When an isolated pair of neutral Y and Ta atoms (lowest electronic state found, head-on collision, by centre-of-mass energy) is calculated with scalar-relativistic LDA (remark: not checked against measurements), the turning-point distance for a collision energy of 300 eV is 0.933 Å, the turning-point distance for a collision energy of 1000 eV is 0.694 Å and the turning-point distance for a collision energy of 3000 eV is 0.513 Å.

We ran transition-state theory on r2SCAN+rVV10 on the reaction O-H* + Ru(tmm)(CO)3 → O-Ru(CO)3(tmm·H)* (Ru(tmm)(CO)3 = tricarbonyl(trimethylenemethane)ruthenium) at a full inhibitor layer of trimethoxy(phenyl)silane (bound by SiPh(OMe)3 + H* → SiC8H11O2* + CH4O; 2.1 per nm²) on amorphous SiO2 with 4.1 OH per nm² (1.45 nm² cell, gas at 10 Pa) (remark: not checked against measurements; one patch of a glass that a learned potential made; the product can fall back, so it assumes a further step that takes 1 s; the slab has a lower form; with estimated vibrations) and found that its log10(r$_{net}$ / s⁻¹) per site at 150 °C, competing reactions neglected is -15.2, its log10(r$_{net}$ / s⁻¹) per site at 250 °C, competing reactions neglected is -15.0 and its log10(r$_{net}$ / s⁻¹) per site at 350 °C, competing reactions neglected is -14.9.

We ran r2SCAN+rVV10 on the 180° DW on (010) in o-ZrO$_{2}$ (Pca21) (with the tetragonal pattern reversed and the polar layers shifted by half a cell, strained across the polar axis by 0% along a and +1.5% along b) (remark: not checked against measurements) and found that its computed E$_{g}$ (of a single domain, on the supercell's k-mesh) is 4.39 eV, its computed E$_{g}$ (with the walls, on the supercell's k-mesh) is 3.86 eV, its valence band maximum relative to that of a single domain is 0.34 eV and its CBM shift with respect to the single domain is -0.19 eV.

When the reaction Al(CH3)3(g) → Al(CH3)2* + CH3* (dissociative adsorption; Al(CH3)2 goes to the Ga atom and CH3 to the As atom) at two top atoms that surface each other across a trough (bare Ga and bare As) on clean GaAs(110) (1.35 nm² cell) is calculated with rev-vdW-DF2//r2SCAN+rVV10 (remark: r2SCAN+rVV10 missed its lab check on barriers), the activation barrier from the adsorbed state is 2.00 eV, the apparent barrier referenced to separated reactants is 1.06 eV and the E$_{a}$,rev is 0.97 eV.

When breakdown of CNH$_{2}$ already adsorbed on Si-terminated NbSi$_{2}$(10$\bar{1}$2) into NH$_{2}$* and adsorbed C is calculated with harmonic transition-state theory on RPBE//rev-vdW-DF2, the log10 of the reverse reaction rate per site in s⁻¹ at unit coverages and 300 °C is -1.7.

We ran LDA on a (111) rs-MgO/rs-BeO SL (4 and 2 cation planes in turn, stress-free, space group Cm, pseudocubic axes a ≤ b ≤ c, single domain at 0 K and fixed strain) (remark: not checked against measurements; the rock-salt cell is partly reconstructed; functionals give different space groups; r2SCAN+rVV10 misses the rise in permittivity seen in real (Be,Mg)O films) and found that its cross-plane relative permittivity ε$_{r}$ between applied fields of ±1 MV/cm is 9.53, its electric-field-induced polarisation along the stacking direction at 1 MV/cm is 0.76 μC/cm² and its energy-storage density W at E = 1 MV/cm (E ⊥ layers) is 0.38 J/cm³.

When an H atom (neighbours Zn at 1.71 Å (which has 4 O); nearest O at 2.17 and 2.43 Å) with the most spin in its sphere at an O vacancy holding two H (charge +1; as two H on metals; the missing O was bonded to 2 In and 1 Ga; nearest metals Ga at 1.7 Å, In at 2.1 Å, Zn at 3.1 Å, In at 3.3 Å and Zn at 3.3 Å) in amorphous multicomponent oxide with In, Ga and Zn cations in a mole ratio of 5:1:6 is calculated with HSE06 on r2SCAN geometries (remark: a learned potential made the glass; the structure isn't a minimum in HSE06; this form is never the stable one in HSE06), the isotropic hyperfine constant A$_{iso}$ of ¹H is 967 MHz, the A$_{min}$(¹H) (hyperfine principal value of smallest magnitude) is 963 MHz, the ¹H hyperfine coupling tensor principal component (intermediate in magnitude) is 968 MHz and the principal value of A(¹H) with the largest magnitude is 970 MHz.

We ran r2SCAN ΔSCF on r2SCAN+rVV10 geometries on a Si atom (bonded to 4 Cl, and to N of the surface) of intact adsorbed SiCl4 on clean (0001) surface of β-Si$_{3}$N$_{4}$ (coverage 0.67 × 10¹⁴ cm⁻²) (remark: not checked against measurements; the surface is metastable, as it has a lower form; at best metastable, as a reacted form is lower; less sure, as electrons probably drifted into a level that the hole pulls down) and found that its ΔE$_{B}$(Si 2p3/2) relative to Si bound to 4 Cl in SiCl$_{4}$(g) is -0.38 eV and its final-state term of ΔBE(Si 2p3/2) vs. gas-phase SiCl$_{4}$ (reference Si bonded to 4 Cl) is -1.92 eV.

We ran DD-PBE0 on r2SCAN+rVV10 geometries on perovskite SrTiO$_{3}$ with 4 Sr replaced by Ba in a supercell of 8 formula units (one quasi-random cell, (001) film at +2% biaxial strain, space group Ama2) (remark: not checked against measurements; for one orientation of the dopants) and found that its computed E$_{g}$ is 3.78 eV.

We ran PBE0-D3(BJ)/SMD//B3LYP-D4 on the aqueous cleavage of the Si-B bond of Si(OH)3-BH3⁻ (a cluster model of boron-doped silicon) by water (+3 explicit H2O, pure H2O, direct, no adduct) (remark: this method missed its lab check) and found that its Gibbs free energy barrier at 25 °C (largest rise from the reactants or any preceding minimum) is 124.5 kJ/mol and its base-10 logarithm of the per-bond Eyring rate (s⁻¹) in neat water at 25 °C is -9.0.

We ran r2SCAN+rVV10 on a shorted MIM capacitor with a wurtzite Al$_{0.67}$Sc$_{0.33}$N(0001) dielectric and Al(111) electrodes (8 cation planes thick, ordered alloy with zigzag chains of the rarer cation, fcc Al strained to fit the film, abrupt single-domain model, with 1/3 O added for each outermost cation at its top interface, polarized away from the top interface, at the interface that the polarization points away from) (remark: not checked against measurements; an electrode reconstructed) and found that its vertical distance between the outermost film cations and the electrode's surface plane is 3.08 Å, its intralayer buckling of the electrode's 1st layer is 1.30 Å, its Bader charge per unit area of the electrode half nearer the interface is 11.05 e/nm², its mean N Bader charge (outermost N sites of the film) is -2.23 e, its mean O Bader charge (outermost O sites of the film) is -1.76 e and its maximum N–cation rumpling at the film's termination (positive for N outward) is 0.67 Å.

When the reactant-side complex on the gas-phase pathway from MoCl$_{5}$ + cyclo[OSiH$_{2}$OSiH$_{2}$] to Mo(OSiH$_{2}$OSiH$_{2}$Cl)Cl$_{4}$ (doublet; second reactant: a molecular model of a siloxane ring of two Si; surface modeled: silica) is calculated with PBE0-D3(BJ)//ωB97X-D3(BJ) (remark: not checked against measurements), the H$_{rel}$ (298 K, separated reactants as zero) is -81.0 kJ/mol.

We ran PBE0-D3(BJ) on the gas-phase reaction BH3(NH2Me) → BH3 + MeNH2 (remark: this method missed its lab check) and found that its ΔH$_{diss}$(298 K) of the bond is 152.7 kJ/mol and its reaction entropy change at 298 K, 1 bar is 150 J/(mol K).

We ran optB88-vdW//rev-vdW-DF2 on the reaction CH3CH2CHC* → CH3CHCHC* + H* on Co(0001) (remark: not checked against measurements) and found that its energy change of the surface reaction, each species adsorbed on its own is 0.12 eV.

We ran r²SCAN on an O atom (bonded to 3 Ga; 3.61 Å from the defect) at interstitial H (charge -1; as a hydroxyl; nearest metals Ga at 2.4 Å, Ga at 2.5 Å, Ga at 2.5 Å, Ga at 2.6 Å and Ga at 2.9 Å) in a-Ga$_{2}$O$_{3}$ (remark: such values missed their lab check; a learned potential made the glass; metals trap two of the electrons, and in HSE06 such forms are almost never as stable as charge +1) and found that its nuclear quadrupole coupling constant C_Q of ¹⁷O is 5.15 MHz and its η (EFG) is 0.30.

We ran ωB97X-D3(BJ) on gaseous ZrH2Cl⁻ (triplet, anion of: chlorodihydridozirconium) (remark: a ground state's spin is unsure) and found that its ω_1 (harmonic, 6 modes in ascending order) is 133 cm^-1, its ω_2 (harmonic, 6 modes in ascending order) is 227 cm^-1, its ω_3 (harmonic, 6 modes in ascending order) is 307 cm^-1, its ω_4 (harmonic, 6 modes in ascending order) is 485 cm^-1, its ω_5 (harmonic, 6 modes in ascending order) is 1305 cm^-1 and its ω_6 (harmonic, 6 modes in ascending order) is 1416 cm^-1.